According to PET-OMat-S (machine-learned potential), hexagonal SiC in P63/mmc has an energy per atom referenced to the P3m1 structure of 786.2 meV atom⁻¹.